First-principles data

HSE gives the Ni_Cu^{×} defect in Al2 Cu1 Ni2 (space group R3m, No. 160) (35-atom supercell, elemental reference states) (remark: doubtful: it includes the strain energy of another functional's geometry) an energy of formation of -0.2 eV.
r²SCAN predicts that a neutral Mg vacancy in MgY2Ga2 (space group P4/mbm) (30-atom cell, from the pure elements) has an energy of formation of 2.1 eV.
HSE predicts that the Va_Ge^{×} defect (site 2 of 7) in Ge1 Si1 (space group P1, No. 1) (Ge-rich case, periodic cell with 28 atoms) (remark: doubtful: it includes the strain energy of another functional's geometry) has an energy of formation of 3.7 eV.
rVV10 gives a neutral Br vacancy (1-fold site) in NbOBr3 (space group P-421m) (40-atom cell, from the pure elements) an energy of formation of 2.3 eV.
HSE gives the Rh_Cu^{×} defect (site 3 of 3) in Cu5 Rh1 (space group Cmmm, No. 65) (Cu-rich case, periodic cell with 36 atoms) (remark: doubtful: it includes the strain energy of another functional's geometry) an energy of formation of 0.4 eV.
SevenNet-0 (machine-learned potential) predicts that the Pd_V^{×} defect in Pd4 V3 (space group P6/mmm, No. 191) (Pd-rich case, periodic cell with 28 atoms) has an energy of formation of -0.3 eV.
GGA-PBEsol predicts that a neutral Pt-on-Te antisite in a sheet of PtPd2Te3Se3 (36-atom cell, from the pure elements) has an energy of formation of 2.0 eV.
PBEsol+D3(BJ) gives the P_In^{×} defect (site 2 of 3) in Ga1 In3 P4 (space group I212121, No. 24) (32-atom supercell, elemental reference states) (remark: doubtful: it includes the strain energy of another functional's geometry) an energy of formation of 2.3 eV.
PET-OMat-S (machine-learned potential) gives the Al_In^{×} defect in Al1 Ga1 In2 N4 (space group P-42m, No. 111) (32-atom supercell, elemental reference states) an energy of formation of -2.8 eV.
PET-OMat-S (machine-learned potential) predicts that the Va_Co^{×} defect (site 3 of 3) in Co7 Pd1 (space group P-6m2, No. 187) (Co-rich case, periodic cell with 24 atoms) has an energy of formation of 1.7 eV.
r2SCAN+rVV10 gives a neutral Br vacancy in Rb2NaRhBr6 (space group P-3m1) (30-atom cell, from the pure elements) an energy of formation of 2.3 eV.
GGA-PBEsol predicts that the Pd_Ni^{×} defect (11-fold site) in As4 Ni3 Pd1 Zr3 (space group Pm, No. 6) (33-atom supercell, elemental reference states) has an energy of formation of -0.1 eV.
GGA-PBEsol gives the Va_In^{×} defect (site 1 of 3) in Al1 As2 In3 Sb2 (space group P1, No. 1) (32-atom supercell, elemental reference states) (remark: doubtful) an energy of formation of 2.2 eV.
r2SCAN+SOC gives the In_i^{×} defect in Al1 As8 Ga4 In3 (space group Cm, No. 8) (32-atom supercell, elemental reference states) (remark: doubtful: it includes the strain energy of another functional's geometry) an energy of formation of 3.2 eV.
PET-OMat-S+D3(BJ) (machine-learned potential) predicts that the Va_S^{×} defect (site 6 of 6) in Cd1 Hg3 S6 Zn2 (space group P3m1, No. 156) (36-atom supercell, elemental reference states) has an energy of formation of 2.0 eV.
HSE predicts that the O_i^{×} defect in Ca1 O6 Pt1 Ra2 (space group Fm-3m, No. 225) (40-atom supercell, elemental reference states) (remark: doubtful: it includes the strain energy of another functional's geometry) has an energy of formation of 2.7 eV.
HSE gives the Cr_La^{×} defect in Cr1 F6 La1 (space group Fm-3m, No. 225) (32-atom supercell, elemental reference states) an energy of formation of 7.9 eV.
optPBE-vdW predicts that the Va_Pd^{×} defect (site 3 of 3) in Au2 Cu1 Pd5 (space group Pbam, No. 55) (32-atom supercell, elemental reference states) (remark: doubtful: it includes the strain energy of another functional's geometry) has an energy of formation of 0.9 eV.
vdW-DF3-opt2 gives the Se_i^{×} defect in La3 S1 Se2 (space group P-3m1, No. 164) (24-atom supercell, elemental reference states) (remark: doubtful: it includes the strain energy of another functional's geometry) an energy of formation of 0.3 eV.
HSE predicts that a neutral Li interstitial in MgCd2Te3 (space group P3m1) (36-atom cell, from the pure elements) (remark: doubtful: it includes the strain energy of another functional's geometry) has an energy of formation of 0.6 eV.
MS1 predicts that the Va_Sc^{×} defect (site 2 of 2) in Al2 N6 Sc3 Y1 (space group P2/m, No. 10) (24-atom supercell, elemental reference states) (remark: doubtful: it includes the strain energy of another functional's geometry) has an energy of formation of 8.1 eV.
HSE06+D3(BJ) gives the Va_W^{×} defect (5-fold site) in S7 Ta2 Te1 W2 (space group P1, No. 1) (24-atom supercell, elemental reference states) (remark: doubtful: it includes the strain energy of another functional's geometry) an energy of formation of 3.9 eV.
MACE-MPA-0 (machine-learned potential) gives the Va_Cu^{×} defect (4-fold site) in Cu7 O12 Sr1 (space group Im-3, No. 204) (40-atom supercell, elemental reference states) an energy of formation of 4.6 eV.
r²SCAN gives a neutral Cu vacancy in Pd3CuO6 (space group R3) (40-atom cell, from the pure elements) an energy of formation of 1.5 eV.
r²SCAN gives a neutral V vacancy (next to 12 V and 2 Zn) in V8Zn (space group I4/mmm) (27-atom cell, Zn-rich) an energy of formation of 2.6 eV.
HSE predicts that the O_i^{×} defect in As3 Nb1 P3 Ta5 (space group P3m1, No. 156) (36-atom supercell, elemental reference states) (remark: doubtful: it includes the strain energy of another functional's geometry) has an energy of formation of -2.0 eV.
HSE gives the H_i^{×} defect in Ba3 Pd1 Sn3 (space group P-1, No. 2) (28-atom supercell, elemental reference states) (remark: doubtful: it includes the strain energy of another functional's geometry) an energy of formation of -0.2 eV.
TM gives the N_i^{×} defect in In3 Mg2 Rh1 (space group Pmma, No. 51) (24-atom supercell, elemental reference states) (remark: doubtful: it includes the strain energy of another functional's geometry) an energy of formation of 1.2 eV.
HSE predicts that a neutral Mg vacancy in MgZr3Ti2 (space group P4/mmm) (24-atom cell, from the pure elements) (remark: doubtful: it includes the strain energy of another functional's geometry) has an energy of formation of 1.9 eV.
r2SCAN+D3(BJ) predicts that the Va_Hg^{×} defect (site 1 of 2) in Cd3 Hg3 Se8 Zn2 (space group Cmm2, No. 35) (32-atom supercell, elemental reference states) (remark: doubtful: it includes the strain energy of another functional's geometry) has an energy of formation of 2.6 eV.
optB88-vdW predicts that the Va_N^{×} defect (site 1 of 3) in C3 N3 Nb5 W1 (space group P3m1, No. 156) (48-atom supercell, elemental reference states) (remark: doubtful: it includes the strain energy of another functional's geometry) has an energy of formation of 4.0 eV.
PET-MAD-S 1.6 (machine-learned potential) predicts that the N_i^{×} defect in Mo1 Ta1 (space group P4mm, No. 99) (Ta-rich case, periodic cell with 24 atoms) has an energy of formation of -2.1 eV.